Simulation summary

ordered AgCl0.5Br0.5 in R-3m, +3% biaxial strain in (0001), no Poisson relaxation by GFN1-xTB (tight binding) => strain energy 14.96 meV/atom, average in-plane stress (tensile positive) 3.187 GPa
ordered In0.25Ga0.75Se0.75S0.25 in P3m1, (0001) plane strained biaxially by -1.6% by PBE+D3(BJ) => strain energy 4.410 meV/atom, average in-plane stress (tensile positive) -1.755 GPa
ordered Ge0.5Si0.5O2 in Cmmm, uniaxial [010] strain of +2% by rigid-ion Morse (force field) => strain energy 4.988 meV/atom, longitudinal stress in uniaxial tension (+) or compression (−) 8.763 GPa
Co2Pd3Ni3Ge8 in Pm, +0.8% biaxial strain in the (100) plane by SevenNet-0 (machine-learned potential) => strain energy 0.487 meV/atom, average in-plane stress (tensile positive) 0.673 GPa